First-principles data

We ran r2SCAN+rVV10 on the ligand transfer Cl* + Hhfac → hfac* + HCl, which hands hfac to a top Ga atom (originally bonded to 3 N and 2 Cl) on GaN(0001) with 75 % Cl coverage relative to top-layer Ga (1.05 nm² supercell) (remark: the polar slab has an unscreened field) and found that its Bader charge of the reacting Ga at the TS is 1.75 e, its Bader charge of the reacting Cl at the TS is -0.29 e, its Bader charge of the reacting H at the TS is 0.39 e and its Bader charge of the reacting O at the TS is -1.24 e.